First-principles data

formula & symmetry & theory & valence-band separation Ev1 − Ev2 [eV] \\
\hline
Ba2NbN3 & Cmce & DFT-r2SCAN & 0.00 \\
tetragonal CdBeO2 & I-42d, #122 & DFT-r2SCAN & 0.01 \\
cubic NaLi3Mg4F12 & Im-3, #204 & DFT-r2SCAN & 0.00 \\
Rb2MoAs2O9 & P-1 & DFT-r2SCAN & 0.00 \\
hexagonal Sr4Nb2O9 & P6_3/m, #176 & DFT-r2SCAN & 0.00 \\
monoclinic C12H12N2OS & P2_1, #4 & r2SCAN+rVV10 & 0.00 \\
monoclinic Hg2CdS3 & Cc, #9 & r2SCAN+rVV10 & 0.00 \\
Ba2SmNbO6 & Fm-3m & DFT-r2SCAN & 0.00 \\
monoclinic Li2PbGeTe4 & Cm, #8 & r2SCAN+rVV10 & 0.33 \\
portlandite (calcium dihydroxide) & - & r2SCAN+rVV10 & 0.00 \\
trigonal BaY6Si3B6O24F2 & P3m1, #156 & DFT-r2SCAN & 0.00 \\
orthorhombic tungstia (WO3) & Cmcm, #63 & DFT-r2SCAN & 0.00 \\
rhombohedral Na3TeO3F3 & R3, #146 & DFT-r2SCAN & 0.00 \\
rhombohedral Cs6ZnCl8 & R-3, #148 & r2SCAN+rVV10 & 0.00 \\
triclinic BaAg2GeSeS3 & P1, #1 & r2SCAN+rVV10 & 1.56 \\
rhombohedral RbTl2ScBr6 & R-3, #148 & r2SCAN+rVV10 & 0.17 \\
cubic Pb2YSbO6 & Fm-3m, #225 & DFT-r2SCAN & 0.00 \\
triclinic C41H35FeNP2 & P1, #1 & r2SCAN+rVV10 & 0.39 \\
BaCuPS4 & I-4 & r2SCAN+rVV10 & 0.41 \\
trigonal SrCaCdF6 & P-31c, #163 & DFT-r2SCAN & 0.00 \\
monoclinic Y4N2SeS2 & C2/m, #12 & DFT-r2SCAN & 0.74 \\
monoclinic silver indium tungsten oxide (AgInW2O8) & C2/c, #15 & DFT-r2SCAN & 0.00 \\
tetragonal BaCaSe2 & P4/nmm, #129 & r2SCAN+rVV10 & 0.00 \\
monoclinic Rb3TiBr7 & Cm, #8 & r2SCAN+rVV10 & 0.00 \\